Simulation summary

Ti3Sr2BaO9 (P4/mmm, no. 123) was studied in GGA-PBEsol, where its calculated largest energy gap near the Fermi level equals 1.792 eV and its calculated ε(lowest unoccupied) − ε(highest occupied) equals 1.792 eV.